Calculated properties

[r2SCAN] HfCoSn in P-62m: density = 11.44 g/cm³, energy above competing phases = 13 meV/atom, cohesive energy = 5.16 eV/atom, states at Fermi level = 0.21 per eV per atom
[r2SCAN] Sn2Al4CoGd2 in I4/mmm: density = 6.45 g/cm³, energy above competing phases = -1 meV/atom, cohesive energy = 4.29 eV/atom, states at Fermi level = 0.22 per eV per atom
[r2SCAN] AlFe5Mn2 in P4/mmm: density = 7.09 g/cm³, energy above competing phases = 77 meV/atom, cohesive energy = 4.20 eV/atom, states at Fermi level = 0.45 per eV per atom
[r2SCAN+rVV10] CoC4H2O4·3H2O in Cc: density = 2.18 g/cm³, energy above competing phases = 124 meV/atom, cohesive energy = 4.60 eV/atom
[r2SCAN] Ca4AsCl5 in Cmmm: density = 2.47 g/cm³, energy above competing phases = 31 meV/atom, cohesive energy = 4.18 eV/atom
[r2SCAN+U] CuNa4O3 in Cc: density = 2.93 g/cm³, energy above competing phases = 29 meV/atom
[r2SCAN] calcite-type AlBO3 in R-3c: density = 3.61 g/cm³, energy above competing phases = 2 meV/atom, cohesive energy = 6.60 eV/atom
[r2SCAN+U] CoPtF6 in R-3: density = 6.19 g/cm³, energy above competing phases = -88 meV/atom; vs measured: density 6.09 g/cm³ (LiSbF6 type, powder)
[r2SCAN] NbVB3 in Cmcm: density = 6.38 g/cm³, energy above competing phases = 11 meV/atom, cohesive energy = 6.76 eV/atom, states at Fermi level = 0.36 per eV per atom
[r2SCAN] chromium(III) selenide in P-31c: density = 5.53 g/cm³, energy above competing phases = -26 meV/atom, cohesive energy = 3.75 eV/atom, states at Fermi level = 0.03 per eV per atom; vs measured: Cr2Se3 (M (monoclinic, I2/m), C2/m): density 5.84 g/cm³ (X-ray density); Cr2Se3 (phase not stated): cohesive energy 3.47 eV per atom (heats of formation)
[r2SCAN+U] CoCs2SiO4 in Cmc2_1: density = 4.66 g/cm³, energy above competing phases = -28 meV/atom
[r2SCAN+rVV10] stannite CdAg2GeSe4: density = 5.72 g/cm³, energy above competing phases = 21 meV/atom, cohesive energy = 3.15 eV/atom
[r2SCAN] Ti5Sb in C2/m: density = 5.58 g/cm³, energy above competing phases = 79 meV/atom, cohesive energy = 4.54 eV/atom, states at Fermi level = 0.78 per eV per atom
[r2SCAN] Al3IrZr2 in R-3m: density = 7.41 g/cm³, energy above competing phases = 20 meV/atom, cohesive energy = 5.71 eV/atom, states at Fermi level = 0.51 per eV per atom
[r2SCAN] scandium monoxide in Pmmn: density = 3.52 g/cm³, energy above competing phases = 76 meV/atom, cohesive energy = 6.57 eV/atom, states at Fermi level = 0.21 per eV per atom
[r2SCAN] Sr4Zr3O10 in I4/mmm: density = 5.19 g/cm³, energy above competing phases = 40 meV/atom, cohesive energy = 6.58 eV/atom
[r2SCAN] ullmannite-type PdSbS in P2_13: density = 7.10 g/cm³, energy above competing phases = -45 meV/atom, cohesive energy = 3.65 eV/atom, states at Fermi level = 0.35 per eV per atom
[r2SCAN] Ti2NbC3 in P-3m1: density = 5.91 g/cm³, energy above competing phases = 10 meV/atom, cohesive energy = 7.33 eV/atom, states at Fermi level = 0.26 per eV per atom
[r2SCAN] CdNaAs in P4/nmm: density = 4.94 g/cm³, energy above competing phases = 24 meV/atom, cohesive energy = 2.16 eV/atom
[r2SCAN] Th4Ge3N2 in C2/m: density = 8.99 g/cm³, energy above competing phases = 41 meV/atom, cohesive energy = 6.24 eV/atom, states at Fermi level = 0.12 per eV per atom
[r2SCAN] β-Zn2P2O7 in C2/m: density = 4.28 g/cm³, energy above competing phases = 10 meV/atom, cohesive energy = 4.87 eV/atom; vs measured: Zn2P2O7 (α, C2/c): density 4.1 g/cm³ (directly measured density)
[r2SCAN+rVV10] Y3Ca5S8 in R-3m: density = 3.44 g/cm³, energy above competing phases = 17 meV/atom, cohesive energy = 5.45 eV/atom, states at Fermi level = 0.30 per eV per atom
[r2SCAN] Al3FeMn2 in P4/mmm: density = 5.15 g/cm³, energy above competing phases = 17 meV/atom, cohesive energy = 3.93 eV/atom, states at Fermi level = 0.48 per eV per atom
[r2SCAN] ZrP2Se6 in P4_2/m: density = 4.12 g/cm³, energy above competing phases = 16 meV/atom, cohesive energy = 3.67 eV/atom
[r2SCAN] AlFe10B3 in Fm-3m: density = 6.82 g/cm³, energy above competing phases = 90 meV/atom, cohesive energy = 5.04 eV/atom, states at Fermi level = 0.44 per eV per atom
[r2SCAN+rVV10] β-SnSe in Cmcm: density = 6.21 g/cm³, energy above competing phases = 20 meV/atom, cohesive energy = 3.54 eV/atom; vs measured: SnSe (Pnma): cohesive energy 619 kJ/mol (heats of formation); SnSe (orthorhombic distorted rock salt, Pnma): density 6.18 g/cm³ (300 K)
[r2SCAN+rVV10] Li4SnSe4 in Pnma: density = 3.78 g/cm³, energy above competing phases = -2 meV/atom, cohesive energy = 3.41 eV/atom; vs measured: density 3.791 g/cm³ (orthorhombic, single crystal, calculated from X-ray cell)
[r2SCAN+rVV10] CaB2C6 in P6/mmm: density = 2.17 g/cm³, energy above competing phases = 38 meV/atom, cohesive energy = 6.99 eV/atom, states at Fermi level = 0.04 per eV per atom
[r2SCAN] Fe4Al3Si in P4/mmm: density = 5.82 g/cm³, energy above competing phases = 30 meV/atom, cohesive energy = 4.49 eV/atom, states at Fermi level = 0.38 per eV per atom
[r2SCAN] AcAs in Fm-3m: density = 7.50 g/cm³, energy above competing phases = -452 meV/atom, cohesive energy = 4.98 eV/atom
[r2SCAN] RhSr4SbO8 in Cmmm, spin-unpolarized: density = 5.90 g/cm³, cohesive energy = 5.12 eV/atom
[r2SCAN+rVV10] CdP2 in Pna21: density = 4.18 g/cm³, energy above competing phases = -29 meV/atom, cohesive energy = 2.98 eV/atom; vs measured: density 4.19 g/cm³ (α, single crystal, directly measured density)